* ZnAu<sub>2</sub>Mg<sub>3</sub> (space group #65), -2% uniaxial strain along [010]: TM (remark: doubtful: the k-mesh, or the interpolation on it, may be too coarse) density of electronic states g(E) within roughly 0.2 eV on either side of the Fermi level 0.261 states/eV per atom
* Ag<sub>2</sub>CuRbSe<sub>2</sub> (space group #12): GGA-PBEsol harmonic mean of the directional hole effective masses 0.521 m₀, isotropic shear modulus μ (Hill approximation) 9.07 GPa, Hill-averaged Young's modulus 22.67 GPa, VRH Poisson's ratio 0.249, polycrystalline longitudinal sound velocity 2.321 km s⁻¹
* In<sub>3</sub>Ag<sub>13</sub> (space group #38), +2% uniaxial strain along [100], other dimensions held: r²SCAN average nearest-neighbor distance 2.897 Å, minimum distance from In to its nearest neighbors 2.881 Å, d<sub>max</sub> from In to its first coordination shell 3.173 Å
* Al<sub>3</sub>Cu<sub>8</sub>CoTi<sub>4</sub> (space group #123), at 12 GPa: HSE (remark: doubtful: the cell isn't fully relaxed) V/N 12.7 A^3/atom
* KSrBi (space group P4/nmm): GGA-PBEsol average electron effective mass 0.15 m₀
* CrNi2Rh (space group P4/mmm): PET-OMat-S (machine-learned potential) isotropic shear modulus μ (Hill approximation) 105.9 GPa, Hill-averaged Young's modulus 268.6 GPa, elastic tensor component C<sub>11</sub> 281.7 GPa, elastic tensor component C<sub>12</sub> 142.2 GPa, elastic tensor component C<sub>13</sub> 149.1 GPa, elastic tensor component C<sub>33</sub> 291.4 GPa
* Al<sub>5</sub>CoRu<sub>5</sub>Ti (space group #119): GGA-PBEsol (remark: without LO-TO splitting) highest phonon wavenumber at q = 0 (without LO–TO splitting) 368 cm^-1
* VReSe4 (space group Cm), at 6 GPa: HSE06+D3(BJ) density of electronic states g(E) within roughly 0.2 eV on either side of the Fermi level 0.229 states/eV per atom
* Fe2Pd6CuAg (space group Cm): WC net magnetization 0.74 μB per atom
* Zn<sub>2</sub>CuV (space group #123): N12 (remark: not the ground state) bulk modulus K 113 GPa
* Ag<sub>7</sub>Ir (space group #225): SevenNet-l3i5 (machine-learned potential) minimum optical phonon frequency ω<sub>min</sub> at the Γ point (imaginary modes negative) 64.81 cm^-1
* ZrTiPd2Si2 (space group P-4m2): rSCAN harmonic mean of the directional hole effective masses 0.699 m₀
* NiIr<sub>6</sub>Co<sub>2</sub> (space group #69), on the lattice of Co2Pt6Ni: PBEsol+DMFT calculated band gap 0.00 eV
* Al<sub>2</sub>CuIr<sub>2</sub>MnZr<sub>2</sub> (space group #42): MS-PBEl density of electronic states g(E) within roughly 0.4 eV on either side of the Fermi level 0.389 states/eV per atom
* MgLa3Ru (space group Pm-3m): r²SCAN crystallographic density D<sub>x</sub> 5.315 g/cm^3, average nearest-neighbor distance 2.995 Å, cell parameter a 5.533 Å, average distance from the Ru site to its 6 nearest neighbors 2.766 Å
* Zn<sub>4</sub>MgS<sub>4</sub>Se (space group #44): GGA-PBEsol minimum optical phonon frequency ω<sub>min</sub> at the Γ point (imaginary modes negative) 48.69 cm^-1
* GdCuSi (space group P4/nmm): GGA-PBEsol net magnetization 2.41 μB per atom [lab value: GdCuSi (AlB2 type, P6/mmm): saturation moment per atom = 2.3 μB]
* SnSi<sub>7</sub>C<sub>8</sub> (space group #160), -1% biaxial strain in the (0001) plane: r²SCAN V/N 10.8 A^3/atom
* SnNbBa<sub>2</sub>O<sub>6</sub> (space group #123): r²SCAN formation energy -2.78 eV per atom
* Li<sub>4</sub>Rb<sub>3</sub>KTe<sub>4</sub> (space group #107): GLLB-SC average electron effective mass 0.29 m₀
* C5H4N2O3Se2 (space group P-1), at 2 GPa: GW (G0W0 from r²SCAN) calculated band gap 3.84 eV
* Au3In2 (space group P-3m1), +0.8% biaxial strain in the (10-10) plane: HSE V/N 21.2 A^3/atom
* stannite-type CdCu<sub>2</sub>GeTe<sub>4</sub>, -1% uniaxial strain along [001]: GAM ΔE vs. the undeformed cell 0.364 meV atom⁻¹, applied uniaxial stress (σ > 0 for tension) -0.310 GPa
* SnRhHfLi (space group #216): M06-SX V/N 16.3 A^3/atom
* Re<sub>3</sub>TaS<sub>5</sub>Te<sub>3</sub> (space group #156): rev-vdW-DF2 density of electronic states g(E) within roughly 0.4 eV on either side of the Fermi level 0.677 states/eV per atom
* MgO (space group Fm-3m): rev-vdW-DF2 crystallographic density D<sub>x</sub> 3.558 g/cm^3, average nearest-neighbor distance 2.111 Å, cell parameter a 4.222 Å, average distance from the Mg site to its 2 nearest neighbors 2.111 Å [lab value: density = 3.58 g/cm³ (magnesia), a = 4.2 Å (fcc)]
* VPt2SSe5 (space group P3m1): vdW-DF-cx net magnetization 0.15 μB per atom
* Ir<sub>3</sub>PtGe<sub>2</sub> (space group #187): PET-OMat-S (machine-learned potential) (remark: without LO-TO splitting) highest phonon wavenumber at q = 0 (without LO–TO splitting) 228 cm^-1
* ZnCu<sub>2</sub>O<sub>4</sub> (space group #227): AM05+U+SOC net magnetization 0.57 μB per atom
* V<sub>3</sub>CAs (space group #63): r²SCAN+SOC formation energy -0.62 eV per atom
* NaLiMgZrSe4 (space group P2/m), -1% uniaxial strain along [100]: HSE average electron effective mass 0.48 m₀
* Zr2TeSe (space group P-1): r²SCAN density of electronic states g(E) within roughly 0.4 eV on either side of the Fermi level 0.505 states/eV per atom, energy per atom referenced to the Pmc21 atomic arrangement -1.024 meV atom⁻¹